Calculated properties

* non-crystalline SiO$_2$ with 4.1 surface OH groups per square nanometer, reaction O-H* + Hf(OtBu)4 → O-Hf(OtBu)3* + tBuOH (Hf(OtBu)4 = tetrakis(tert-butoxo)hafnium) at a full inhibitor layer of bis(dimethylamino)dimethylsilane (bound by SiMe2(NMe2)2 + H* → SiC4H12N* + C2H7N; 2.1 per nm²), less one molecule per cell,, 1.45 nm² of surface per supercell: HSE06-D3(BJ)//r2SCAN+rVV10 (remark: not checked against measurements; crowded by its periodic images; one patch of a glass that a learned potential made; the reference layer relaxed to a lower form; the slab has a lower form) surface reaction barrier starting from the adsorbed state 0.65 eV
* GaCl$_3$ + bare wurtzite ZnO(10-10) system, 0.75 intact molecules per nm²: rev-vdW-DF2//r2SCAN+rVV10 (remark: not checked against measurements; counts from the monomer, though the vapour can be largely dimers) adsorption energy E$_{ads}$ (negative = exothermic) -2.63 eV
* single Mo adatom on free-standing pristine monolayer h-BN under 6% biaxial tensile strain: r2SCAN+rVV10 (remark: this method missed its lab check) binding strength at the deepest site, measured from the isolated atom (positive if bound) 0.30 eV, saddle-point energy for permeation relative to the free atom 3.15 eV, energy at the most stable site relative to bulk Mo 5.70 eV, formation energy of the pass-through transition state, referenced to bulk Mo 9.14 eV
* Pd$_3$Bi$_2$S$_2$ (space group I2$_1$3, cubic), at the r2SCAN equilibrium geometry: r²SCAN ρ₀λ figure of merit in the constant-mean-free-path approximation 29.5 ×10⁻¹⁶ Ω m²
* phosphorus–selenium neutral-atom pair in isolation, lowest state found, V(r)/(Z_1Z_2e²/4πε_0r): scalar-relativistic r2SCAN (remark: not checked against measurements) screening function χ at an internuclear separation of 0.2 Å 0.262, screening function χ at an internuclear separation of 0.25 Å 0.203, screening function χ at an internuclear separation of 0.3 Å 0.158, screening function χ at an internuclear separation of 0.35 Å 0.125, screening function χ at an internuclear separation of 0.4 Å 0.101, screening function χ at an internuclear separation of 0.45 Å 0.0841
* Ru(0001) surface with a monolayer of hydrogen adsorbed at fcc hollow sites, Si atom (in C7H20NSi, which has no bond to the surface; bonded to 3 C and N) of reacted SiMe3(NEt2) (turned into C7H20NSi (with H from the slab, with no bond to the surface)), adsorbate coverage of 0.99 per nm²: PBEsol ΔSCF on r2SCAN+rVV10 geometries (remark: not checked against measurements; other products may be lower; the hole is probably overscreened in this small cell; a charge-transfer final state, so the main line may lie higher) core-level Si 2p3/2 binding-energy shift (relative to Si bonded to N and 3 C in gaseous SiMe3(NEt2), after adding the adsorbate-free surface's work function) 1.72 eV
* amorphous InGaZnO$_4$ cooled from the melt at 3 K/ps, O atom (neighbours Zn at 1.96 Å (which has 4 O), In at 2.04 Å (4 O), In at 2.13 Å (6 O), Zn at 2.15 Å (3 O); 2.62 Å from the defect) at an O vacancy (charge 0; the missing O was bonded to 1 In, 1 Ga and 2 Zn; nearest metals Zn at 1.7 Å, Ga at 1.8 Å, Zn at 2.3 Å, In at 2.4 Å and Zn at 2.9 Å): r2SCAN with a full core hole (remark: such values missed their lab check; a learned potential made the glass) O K-edge absorption onset shift relative to the same atom without the defect -0.44 eV, E$_{centroid}$(with defect) − E$_{centroid}$(without defect) for the same atom's O K-edge absorption -0.12 eV
* aqueous cleavage of the Si-O bond of Si(OH)3-OAl(OH)3⁻ (a cluster model of a silicate of Al) by H3PO4, extra explicit waters: 3, etchant: 1 M, mechanism: associative: ωB97M-V/C-PCM//B3LYP-D4 (remark: this method missed its lab check; the change with temperature is unreliable; the metal has fewer neighbors than in many solids, so may react far more easily than its film; the metal may hold too few waters; forms with a further bridge, which can be much lower, were left out) base-10 logarithm of the per-bond Eyring rate in s⁻¹ at 80 °C and an etchant concentration of 1 mol L⁻¹ 1.3, base-10 logarithm of the per-bond Eyring rate in s⁻¹ at 160 °C and an etchant concentration of 1 mol L⁻¹ 3.0
* O_N substitution in the TiN(001)/amorphous SiO$_2$/TiN(001) sandwich containing 1.7 extra O per nm², 4.2 Å deep in the electrode from interface 2, site with 6 Ti nearest neighbours, areal density 8.6×10¹³ cm⁻²: GGA-PBEsol (remark: one site in one model) net atomic charge of O from Bader analysis -1.40 e
* the aqueous cleavage of the Al-O bond of Al(OH)2(H2O)-OSi(OH)3 (a cluster model of a silicate of Al) by F⁻, 3 further explicit waters, etchant at 1 mol/L, a path on which the metal first binds the new group: LC-ωPBE-D3(BJ)/SMD//B3LYP-D4 (remark: this method missed its lab check; includes the metal's uptake of water; the metal may hold too few waters; forms with a further bridge, which can be much lower, were left out) ΔG(separated reactants → reactant complex) at 25 °C -8.3 kJ/mol, G(TS1) − G(separated reactants) for Al–F formation at 25 °C 22.8 kJ/mol, Gibbs free energy of the first intermediate (bond intact, new non-water ligand on the metal) relative to the separated reactants at 25 °C -44.9 kJ/mol, G$_{rel}$ of the 2nd TS (2 H transfers, T = 25 °C, zero at isolated reactants) 18.9 kJ/mol, free energy of intermediate 2, with the bond unbroken and a new non-aqua ligand on the metal centre, relative to the isolated reactants at 25 °C -0.7 kJ/mol, Gibbs free energy of the product complex relative to the separated reactants at 25 °C -24.0 kJ/mol
* H-terminated Si(100)-(2×1), one H per dimer atom, after substituting F for 6.8 H per nm², periodic surface cell, 1.18 nm² in area: HSE06//r2SCAN+rVV10 (remark: r2SCAN+rVV10 missed its lab check on level shifts) vacuum potential energy step change from the unmodified surface, relative to the deep-slab potential 1.73 eV
* (001) surface of antipolar orthorhombic (Pbca) HfO2, long axis a, with water at a chemical potential of -1.5 eV from a free molecule's energy at 0 K, lowest termination found: r2SCAN+rVV10 (remark: not checked against measurements) water coverage 3.8 H2O per nm²